First-principles data

Crystal; Space group; System; Method; Remark; Defect formation enthalpy ΔHf [eV]
GeBi4Te7; P-3m1, trigonal; neutral Te self-interstitial, 36-atom supercell, referenced to the pure elements; LDA; doubtful: it includes the strain energy of another functional's geometry; 0.56
ScYO3; C2/m; neutral Y vacancy, 30-atom cell, from the pure elements; PBEsol; -; 13.25
Ti2CN; P4/mmm, tetragonal; neutral Ti monovacancy (next to 4 C and 2 N), 32-atom supercell, referenced to the pure elements; MACE-MPA-0 (machine-learned potential); -; 6.43
Au5CuSn6; R-3; neutral N interstitial, 24-atom cell, from the pure elements; PBEsol; -; 1.82
LiAg3; P63/mmc, hexagonal; neutral Ag self-interstitial, 24-atom supercell at +3% equibiaxial strain parallel to (0001), Ag-rich growth conditions; r2SCAN; doubtful: it includes the strain energy of another functional's geometry; 1.65
MgPb3Se4; R-3m; neutral Pb interstitial, 32-atom cell, from the pure elements; SevenNet-l3i5 (machine-learned potential); -; 2.54
MoAl5; P6322, hexagonal; neutral Al monovacancy (site 2 of 3), 48-atom host supercell, Mo-rich regime; AM05; doubtful: it includes the strain energy of another functional's geometry; 1.95
InGa2AlSb4; P1, triclinic; neutral Ga-on-Al antisite defect, 32-atom supercell, referenced to the pure elements; LDA; doubtful: it includes the strain energy of another functional's geometry; 0.11
HfZr7N8; C2/m, monoclinic; neutral Zr monovacancy (site 1 of 4), 32-atom supercell, referenced to the pure elements; PBE; doubtful; 2.34
Mg2SnGeO6; R3, rhombohedral; neutral Sn monovacancy, 40-atom supercell, referenced to the pure elements; PBEsol; doubtful; 10.63
strontium lanthanum gallate (SrLaGaO4); Imm2, orthorhombic; neutral Sr monovacancy, -1.5% biaxial (100) strain, 35-atom supercell, elemental reference states; PBEsol; -; 8.51
AuAg; R-3m; neutral Ag-on-Au antisite, 32-atom cell, Ag-rich; PBE; doubtful; -0.10
Sc2InGaO6; P-3m1, trigonal; neutral Cu interstitial, 30-atom supercell, referenced to the pure elements; PBE; doubtful: it includes the strain energy of another functional's geometry; 2.48
Na4Li2MnCl8; I4/mmm, tetragonal; neutral Na-on-Li antisite defect, 30-atom supercell, referenced to the pure elements; r2SCAN; doubtful: it includes the strain energy of another functional's geometry; -0.30
AlB2-type tantalum diboride; P6/mmm, hexagonal; neutral H interstitial, 24-atom supercell at +0.75% equibiaxial strain parallel to (0001), B-rich growth conditions; r2SCAN; doubtful: it includes the strain energy of another functional's geometry; 2.66
Ge2SiN4; Imma, orthorhombic; neutral N monovacancy (next to 2 Ge and 2 Si), 28-atom supercell, referenced to the pure elements; PBEsol; -; 3.14
C16 Zr2Rh; -; neutral Zr-on-Rh antisite defect, 24-atom host supercell, Rh-rich regime; AM05; doubtful: it includes the strain energy of another functional's geometry; 3.38
tetragonal hafnia; -; neutral Hf monovacancy, 24-atom host supercell, Hf-rich regime; AM05; doubtful: it includes the strain energy of another functional's geometry; 16.78
ZrTaB2; R-3m, rhombohedral; neutral Ta self-interstitial, 28-atom supercell, referenced to the pure elements; PBE; -; 4.26
LiCuIn2Se4; I-4; neutral Cu-on-In antisite (site 2 of 2), 32-atom cell, from the pure elements; r²SCAN+D3(BJ)-ATM; doubtful: it includes the strain energy of another functional's geometry; 2.35
alpha-SnO; P4/nmm; neutral Sn vacancy, 32-atom cell, O-rich; SevenNet-l3i5 (machine-learned potential); doubtful: it includes the strain energy of another functional's geometry; -1.10
Sc3InN4; I4/mmm, tetragonal; neutral N monovacancy (next to 2 In and 4 Sc), 32-atom supercell, referenced to the pure elements; PBE; doubtful: it includes the strain energy of another functional's geometry; 1.77
NbWO4; Cmmm, orthorhombic; neutral W monovacancy, 24-atom supercell, referenced to the pure elements; RPBE; doubtful: it includes the strain energy of another functional's geometry; 0.17
LiIn; Pm-3m, cubic; neutral Li monovacancy, 32-atom host supercell, Li-rich regime; PET-MAD-S 1.6 (machine-learned potential); -; 0.93